[DFT-r2SCAN] Zr₆CN₅ [C2/m], arsenic at the nitrogen position (As(N)) (site 2 of 3), dopant: As, 6.67%: electronic DOS in a window of about ±0.4 eV centered on the Fermi energy = 0.294 states/eV per atom
[DFT-HSE06] Sr₄Au₂N [I4/mmm]: electronic DOS in a window of about ±0.2 eV centered on the Fermi energy = 0.379 states/eV per atom
[PBE0] In6N4PAs [P3m1], neutral As-on-In antisite (site 5 of 6), 36-atom cell (remark: doubtful): theoretical max. energy gap near EF = 0.481 eV, theoretical energy of the lowest unoccupied state relative to the highest occupied state = 0.481 eV, total spin magnetic moment of the cell = 0.000 Bohr magnetons
[DFT-PBEsol] V₆Pb₂O [P3̄m1]: electronic DOS in a window of about ±0.4 eV centered on the Fermi energy = 0.761 states/eV per atom
[r2SCAN+SOC] Ti2NbMo3 [Amm2], (010) surface, 4.4 Å film (remark: doubtful): electronic DOS in a window of about ±0.2 eV centered on the Fermi energy = 1.295 states/eV per atom
[DFT-HSE06] Sr₄OCl₆ [P6₃mc], potassium at the strontium position (K(Sr)) (10-fold site), on 1 of 16 sublattice sites: substitution energy E_sub = 4.09 eV
[r2SCAN+D3(BJ)] Lu₂SnCl₂ [P3̄m1], atomically thin sheet, 1L: electronic DOS in a window of about ±0.2 eV centered on the Fermi energy = 0.191 states/eV per atom
[DFT-PBEsol] ordered SnSe₀.₅Te₀.₅ [I4₁/amd]: theoretical Eg = 0.00 eV